Simulation summary

Formula; Space group; Theory; Normalized volume derivative of the magnetic moment, (V/M)(dM/dV); Bulk modulus B [GPa]
orthorhombic Sc2ZrAl3; Imma; DFT-r2SCAN; 1.33; 89.8